| Formula | Symmetry | System | Method | Remark | Result |
|---|---|---|---|---|---|
| Hg3ZnPt4Hf4 | No. 2 | - | DFT-PBEsol | - | transverse speed of sound in a polycrystal 1.753 km/s; elastic Debye temperature 224.1 K |
| TiGeO4 | No. 119 | - | MACE-MPA-0 (machine-learned potential) | - | formation energy -2.46 eV per atom |
| Ca2SrNa3AsSb2 | No. 38 | - | hybrid DFT (HSE06) | - | formation energy -0.92 eV per atom |
| Mg2Ba2P2O | No. 139 | - | SCAN | - | hole mass (harmonic mean over directions) 0.695 m_e |
| VRu2Si | P4/mmm | - | DFT (r2SCAN) | - | density 9.106 g/cm³; mean distance to the nearest neighbour 2.529 Å; lattice constant a 2.922 Å; lattice constant c 6.006 Å; mean distance from the V site to its 12 nearest neighbours 2.712 Å |
| GaTl2In3Pd6 | No. 65 | - | r²SCAN+SOC | - | volume 17.6 Å³ per atom |
| HfZn7 | Fm-3m | - | DFT (LDA) | - | density of states within about 0.2 eV of the Fermi level 0.619 states/eV per atom |
| AlBNSb | No. 25 | - | HISS+SOC | - | volume 14.1 Å³ per atom |
| Ti3ZrO2S2 | No. 156 | on the lattice of ZrTi3C2S2 | DFT (r2SCAN) | - | mean distance to the nearest neighbour 2.277 Å; mean distance from the O site to its 6 nearest neighbours 2.216 Å |
| Ca2ZnNi2 | Immm | on the lattice of Ca2MgNi2 | DFT (r2SCAN) | without LO-TO splitting | highest zone-center phonon frequency 234 cm⁻¹ |
| Pb3CaF8 | No. 221 | - | hybrid DFT (HSE06) | - | computed band gap 5.80 eV |
| GeSi6C7 | No. 119 | - | DFT (r2SCAN) | - | density 3.657 g/cm³; mean distance to the nearest neighbour 1.894 Å; lattice constant a 3.102 Å; lattice constant c 30.69 Å; mean distance from the Ge site to its 4 nearest neighbours 1.953 Å |
| Al2GaY | No. 123 | - | MACE-MPA-0 (machine-learned potential) | - | shear modulus (Hill average) 53.17 GPa; Young's modulus (Hill average) 126.5 GPa; elastic constant C11 129.9 GPa; elastic constant C12 43.30 GPa; elastic constant C13 36.30 GPa; elastic constant C33 121.0 GPa |
| MoZnO4 | No. 14 | -1.5% biaxial strain in the (001) plane, other dimensions held | DFT (r2SCAN) | - | mean distance to the nearest neighbour 1.785 Å; shortest distance from Mo to its first shell of neighbours 1.758 Å; longest distance from Mo to its first shell of neighbours 1.761 Å |
| PtAgWV | No. 47 | - | HSE12s | - | lowest optical phonon at the zone centre (negative if imaginary) 57.96 cm⁻¹ |
| CoGeN2 | No. 194 | - | RPA@r²SCAN | - | formation energy 0.56 eV per atom |
| SrMg2P2O8 | R-3 | - | DFT (r2SCAN) | - | mean electron effective mass 0.44 electron masses |
| Ca4NAsTe | No. 63 | - | vdW-DF3-opt2 | - | volume 24.2 Å³ per atom |
| SnCoSi | No. 216 | - | r²SCAN+rVV10 | - | volume 15.8 Å³ per atom |
| Ge3La2S6 | R3m | - | hybrid DFT (HSE06) | doubtful: it includes the strain energy of another functional's geometry | formation energy -0.96 eV per atom |
| KSc2FeO6 | R-3 | - | DFT-PBEsol | - | elastic Debye temperature 539.2 K |
| EuOH | No. 166 | -4.5% biaxial strain in the (0001) plane | PBEsol+SOC | - | largest spin moment on one atom 6.005 μB; largest orbital moment on one atom, in size 0.814 μB |
| Al2PtMo | No. 123 | -3% biaxial strain in the (001) plane | DFT-PBEsol | without LO-TO splitting | highest zone-center phonon frequency 365 cm⁻¹ |
| ZrPtCoZn | I-4m2 | - | DFT-PBEsol | - | computed band gap 0.00 eV |